We ran GFN1-xTB (tight binding) on MoW₃S₄Se₄ (Pm, #6) (remark: doubtful: it includes the strain energy of another functional's geometry) and found that its energy of mixing from WSSe and MoSSe in the Pnnm structure is -23.13 meV/atom.